First-principles data

We ran GGA-PBEsol on AlAsS2 in P2/c and found that its average As-site bond length (2 nearest neighbors) is 2.501 Å.

When C6H8As2O4 in P2_1/c is calculated with r2SCAN+D3(BJ), the average As-site bond length (2 nearest neighbors) is 1.899 Å.

When C7H5As in Pc is calculated with r2SCAN+D3(BJ), the average As-site bond length (2 nearest neighbors) is 1.843 Å.